Calculated properties

## Ir3Si, (101) film, about 11 Å thick, with Rh for the outermost Ir
DFT (PBEsol) results
density of states within about 0.2 eV of the Fermi level: 0.780 states/eV per atom

## cubic Ti2WAl [Fm-3m, no. 225]
HSE12 results
calculated band gap: 0.0 eV

## orthorhombic HgZnSSe [P222_1, no. 17]
HSE06 hybrid DFT results
calculated smallest direct gap: 1.136 eV

## Ga2SiSe [I-42d], (110) surface, 8.0 Å film
HSE06 hybrid DFT results
mean distance to the nearest neighbour: 2.417 Å
distance between the film's outermost nuclei: 6.945 Å
shortest distance between two atoms: 2.371 Å

## rhombohedral InB4N4P [R3m, no. 160]
MACE-MPA-0 (machine-learned potential) results
remark: doubtful: it relaxed to a cell whose proportions differ from the given one's by over 8%
elastic constant C44: 71.99 GPa
Poisson's ratio (Hill average): 0.309

## rhombohedral ScAgSe2 [R3m, no. 160], Se_i× defect, simulation box of 28 atoms
r2SCAN-L results
calculated widest gap near the Fermi level: 1.123 eV
calculated gap between filled and empty levels: 1.123 eV

## BaMgPb [P4/nmm]
DFT (PBEsol) results
volume: 33 Å³/atom

## In2AlN3 [P-3m1], (10-10) surface, 13.6 Å film
HISS results
remark: doubtful
work function: 5.2 eV

## CsFe2P2 [I4/mmm]
DFT (PBEsol) results
lattice constant a: 3.759 Å
lattice constant c: 13.92 Å
density: 5.175 g/cm³
mean distance to the nearest neighbour: 2.449 Å
mean distance from P to its 4 nearest neighbours: 2.164 Å

## tetragonal FePdAl2 [P4/mmm, no. 123], Si_Al defect, 1-in-16 replacement
MS-B86bl results
density of states within about 0.4 eV of the Fermi level: 0.246 states/eV per atom

## V2CdBr6, sheet
DFT-LDA results
electron affinity: 3.8 eV

## monoclinic Ta2SnO6 [C2/m, no. 12], (110) surface, film thickness 10.6 Å
HSE06 hybrid DFT results
remark: doubtful: the cells may differ in a second way, such as a distortion that only some of them made, so their differences needn't come from the stated change
surface energy: 0.5 J/m2

## monoclinic Ta2WMo2S10 [Cm, no. 8], 2D sheet, 2L
r2SCAN meta-GGA results
work function: 6.0 eV

## BaCuSi [P4/nmm], (100) surface, 10.4 Å film
HSE06 hybrid DFT results
remark: doubtful: it includes the strain energy of another functional's geometry
surface energy: 0.7 J/m2

## hexagonal MoN [P6_3/mmc, no. 194], Ta_Mo defect (site 2 of 2), 1-in-16 replacement
r2SCAN meta-GGA results
lattice constant a: 2.850 Å
lattice constant c: 11.41 Å
mean distance from the doped site to its 6 nearest neighbours: 2.144 Å
change in volume per atom: 0.497 %

## Ta5Si3 [Fmmm], Co substituting for Si (site 1 of 3), 1 in 12
AM05 results
density of states within about 0.4 eV of the Fermi level: 0.427 states/eV per atom

## hexagonal YSi2, Na_Si defect, 2.78% Na doping
HSE03 results
density of states within about 0.4 eV of the Fermi level: 0.462 states/eV per atom

## tetragonal NbRh [P4/mmm, no. 123], (101) surface, film thickness 6.8 Å
HSE06 hybrid DFT results
work function: 4.5 eV

## tetragonal Zr2AgS4 [I4_1/amd, no. 141], V_S× defect, 28 atoms per supercell, pure elements as reference
r2SCAN meta-GGA results
formation energy: 3.4 eV

## orthorhombic Pd2P [Cmc2_1, no. 36]
r2SCAN meta-GGA results
density of states within about 0.4 eV of the Fermi level: 0.339 states/eV per atom

## AgAlO2, (100) slab, with a thickness of about 11 Å
MS0 results
ionization energy: 5.3 eV

## Sr2Ca6Ir [Fm-3m], Zr substituting for Ca, 1 in 24
HSE06 hybrid DFT results
density of states within about 0.4 eV of the Fermi level: 0.773 states/eV per atom

## triclinic Pd8SnAs2 [P-1, no. 2], (100) surface, film thickness 13.4 Å
BEEF-vdW results
density of states within about 0.2 eV of the Fermi level: 0.438 states/eV per atom

## hexagonal SrLa2Cu6 [P6/mmm, no. 191]
r2SCAN meta-GGA results
lattice constant a: 7.426 Å
lattice constant c: 3.968 Å
density: 6.543 g/cm³
mean distance to the nearest neighbour: 2.688 Å
mean distance from Cu to its 3 nearest neighbours: 2.475 Å

## triclinic Ga8N3P3Sb2 [P1, no. 1]
HSE06 hybrid DFT results
density of states within about 0.4 eV of the Fermi level: 0.067 states/eV per atom

## monoclinic AuAg6Zn2 [C2/m, no. 12]
r2SCAN meta-GGA results
formation energy: -0.1 eV/atom

## Zr2CoSi [Pmc21], neutral Si vacancy, 32-atom cell
HSE06 hybrid DFT results
density of states within about 0.4 eV of the Fermi level: 0.608 states/eV per atom

## trigonal Ti6CoS2 [P31m, no. 157], V_Ti× defect (12-fold site), simulation box of 27 atoms
PBEsol+DMFT results
largest lasting moment of a d shell in the paramagnet: 0.189 μB
largest instantaneous moment of a d shell: 1.647 μB

## Ti6In2N [Fm-3m], (111) surface, 9.5 Å film
r2SCAN+SOC results
density of states within about 0.2 eV of the Fermi level: 1.196 states/eV per atom

## orthorhombic V2Ni3PtSi6 [Fmm2, no. 42]
optPBE-vdW results
remark: doubtful: it includes the strain energy of another functional's geometry
energy of mixing from VNi2Si3 and VPt2Si3 in the P-4m2 structure: 7.957 meV/atom

## rhombohedral Fe6Co [R-3m, no. 166], C_i× defect, 28-atom cell, Co-rich growth conditions
HSE06 hybrid DFT results
remark: doubtful: it includes the strain energy of another functional's geometry
formation energy: 2.1 eV

## orthorhombic Ir3Rh5 [Pmm2, no. 25], V_Rh× defect (site 2 of 4), 32-atom cell, Rh-rich growth conditions
r2SCAN+D3(BJ)+SOC results
remark: doubtful: it includes the strain energy of another functional's geometry
formation energy: 2.0 eV